(100) Ti5PtZn2 surface (I4/mmm, no. 139), 3.8 Å thin film by HISS => density of states within about 0.2 eV of the Fermi level 0.678 states/eV per atom
(110) Zr5Rh4Cu surface (P4/mmm, no. 123), 7.0 Å thin film by HSE06 => density of states within about 0.2 eV of the Fermi level 0.475 states/eV per atom
ScMo2Al4 (I4/mmm, no. 139) by LDA => density of states within about 0.2 eV of the Fermi level 0.516 states/eV per atom
(11-20) Mo2CoNiSi2 surface (R3m, no. 160), 5.8 Å thin film by PBEsol => density of states within about 0.2 eV of the Fermi level 0.921 states/eV per atom
(100) La4CoTe2 surface (I4/mmm, no. 139), 12.1 Å thin film by r²SCAN => density of states within about 0.2 eV of the Fermi level 1.000 states/eV per atom
(001) NbCoGe surface (Pnma, no. 62), 14.2 Å thin film by vdW-DF3-opt2 => density of states within about 0.2 eV of the Fermi level 0.843 states/eV per atom
(100) Sc2Zn2Sn surface (P4/mbm, no. 127), 10.2 Å thin film by r2SCAN+SOC => density of states within about 0.2 eV of the Fermi level 0.642 states/eV per atom
Ti2ZnN, (10-10) film, about 13 Å thick by HSE06 => density of states within about 0.2 eV of the Fermi level 0.397 states/eV per atom
Co5Ni2 (C2/m), (001) surface, 16.2 Å film by HSE06 => density of states within about 0.2 eV of the Fermi level 0.210 states/eV per atom, spin polarisation near the Fermi level -10.19 %, largest spin moment on one atom 2.313 μB
ZrCuGeAs (P4/nmm, no. 129) by HSE06 => density of states within about 0.2 eV of the Fermi level 0.115 states/eV per atom
WMo2Ge6 (Fmmm, no. 69) by MS1 => density of states within about 0.2 eV of the Fermi level 0.186 states/eV per atom
(101) W6Mo surface (I4/mmm, no. 139), 9.4 Å thin film by PBEsol => density of states within about 0.2 eV of the Fermi level 0.787 states/eV per atom
MgRhCoSi (F-43m), (110) surface, 4.1 Å film by LDA => density of states within about 0.2 eV of the Fermi level 0.966 states/eV per atom
Ca2Pd2Cu (Fdd2, no. 43) by EV93 => density of states within about 0.2 eV of the Fermi level 0.382 states/eV per atom
Pd3Sn (I4/mmm), (100) surface, 8.1 Å film by SOGGA => density of states within about 0.2 eV of the Fermi level 0.517 states/eV per atom
RhCo (P4/mmm), (101) surface, 10.5 Å film by WC => density of states within about 0.2 eV of the Fermi level 1.653 states/eV per atom, spin polarisation near the Fermi level -15.73 %, largest spin moment on one atom 1.917 μB
(101) Ta4VMo surface (P4/mmm, no. 123), 12.1 Å thin film by PBEsol => density of states within about 0.2 eV of the Fermi level 1.111 states/eV per atom
HfPd2Ag (P4/mmm, no. 123) by LDA => density of states within about 0.2 eV of the Fermi level 0.331 states/eV per atom, mean Fermi velocity 6.547 10⁵ m/s
(100) CaZnGa3 surface (I-4m2, no. 119), 6.2 Å thin film by HSE06 (remark: doubtful) => density of states within about 0.2 eV of the Fermi level 0.406 states/eV per atom
MnSi2 (I4/mmm) by BLYP+SOC => density of states within about 0.2 eV of the Fermi level 0.293 states/eV per atom, largest spin moment on one atom 0.996 μB, largest orbital moment on one atom, in size 0.001 μB
MgSc2Fe (P4/mmm), (110) surface, 6.6 Å film by LDA => density of states within about 0.2 eV of the Fermi level 1.302 states/eV per atom
Y5N (R-3m) by r²SCAN => density of states within about 0.2 eV of the Fermi level 1.000 states/eV per atom
(010) Ca4AuSnN2 surface (Amm2, no. 38), 5.2 Å thin film by PBEsol => density of states within about 0.2 eV of the Fermi level 0.395 states/eV per atom
U2N3 (P-3m1), (10-11) surface, 8.3 Å film by r²SCAN => density of states within about 0.2 eV of the Fermi level 0.563 states/eV per atom, spin polarisation near the Fermi level 100 %, largest spin moment on one atom 1.353 μB